r²SCAN gives GaPd₄La₂P₃ (space group #115) a wavelength at the reflectance minimum of 550 nm and a reflectance at the local minimum of the reflection spectrum of 38 %.
r²SCAN predicts that CuZr₃Hf₃Sb₂ (space group #189) has a wavelength at the reflectance minimum of 630 nm and a reflectance at the local minimum of the reflection spectrum of 48 %.
r²SCAN gives IrB₃ (space group #187) a wavelength at the reflectance minimum of 440 nm and a reflectance at the local minimum of the reflection spectrum of 24 %.
r²SCAN gives YScPd4Zn2 (space group R-3m) a wavelength at the reflectance minimum of 450 nm and a reflectance at the local minimum of the reflection spectrum of 35 %.
r²SCAN gives Al₃RhSc₂YSi₂ (space group #38) a wavelength at the reflectance minimum of 530 nm and a reflectance at the local minimum of the reflection spectrum of 47 %.
r²SCAN predicts that Ga₂VNb (space group #123) has a wavelength at the reflectance minimum of 420 nm and a reflectance at the local minimum of the reflection spectrum of 43 %.
r2SCAN+rVV10 gives Ti₂SeS₃ (space group #166) a wavelength at the reflectance minimum of 440 nm and a reflectance at the local minimum of the reflection spectrum of 21 %.
r²SCAN predicts that Sc₃Te (space group #123) has a wavelength at the reflectance minimum of 490 nm and a reflectance at the local minimum of the reflection spectrum of 37 %.
r²SCAN predicts that InAuNd (space group #189) has a wavelength at the reflectance minimum of 520 nm and a reflectance at the local minimum of the reflection spectrum of 50 %.
r²SCAN predicts that CuPtCaSi₂ (space group #119) has a wavelength at the reflectance minimum of 440 nm and a reflectance at the local minimum of the reflection spectrum of 34 %.
r²SCAN gives Ba2LuCmO6 (space group Fm-3m) a wavelength at the reflectance minimum of 660 nm and a reflectance at the local minimum of the reflection spectrum of 6 %.
r²SCAN predicts that Nb4ZnGaC2 (space group P-6m2) has a wavelength at the reflectance minimum of 600 nm and a reflectance at the local minimum of the reflection spectrum of 45 %.
r²SCAN gives Sn₃InMg₅ (space group #193) a wavelength at the reflectance minimum of 490 nm and a reflectance at the local minimum of the reflection spectrum of 75 %.
r²SCAN predicts that NbMo2 (space group I4/mmm) has a wavelength at the reflectance minimum of 560 nm and a reflectance at the local minimum of the reflection spectrum of 56 %.
r²SCAN predicts that SrNiCu2Ga4 (space group R-3m) has a wavelength at the reflectance minimum of 520 nm and a reflectance at the local minimum of the reflection spectrum of 45 %.
r²SCAN gives In₄K (space group #139) a wavelength at the reflectance minimum of 440 nm and a reflectance at the local minimum of the reflection spectrum of 55 %.
r²SCAN gives NbZn3Ga3 (space group R-3m) a wavelength at the reflectance minimum of 670 nm and a reflectance at the local minimum of the reflection spectrum of 37 %.
r²SCAN predicts that HoNiC2 (space group Amm2) has a wavelength at the reflectance minimum of 430 nm and a reflectance at the local minimum of the reflection spectrum of 32 %.
r²SCAN gives Sc2Mg2AgAu2Zn (space group P-4m2) a wavelength at the reflectance minimum of 450 nm and a reflectance at the local minimum of the reflection spectrum of 36 %.
r²SCAN gives Au₆YCa₅ (space group #71) a wavelength at the reflectance minimum of 520 nm and a reflectance at the local minimum of the reflection spectrum of 31 %.
r²SCAN gives YSc2GeC (space group P4/mmm) a wavelength at the reflectance minimum of 440 nm and a reflectance at the local minimum of the reflection spectrum of 40 %.
r²SCAN gives PdSrGe (space group #198) a wavelength at the reflectance minimum of 440 nm and a reflectance at the local minimum of the reflection spectrum of 50 %.
r²SCAN predicts that Sn₄InCa₅ (space group #123) has a wavelength at the reflectance minimum of 480 nm and a reflectance at the local minimum of the reflection spectrum of 40 %.
r²SCAN gives Ca6As2ON (space group P4/mmm) a wavelength at the reflectance minimum of 730 nm and a reflectance at the local minimum of the reflection spectrum of 6 %.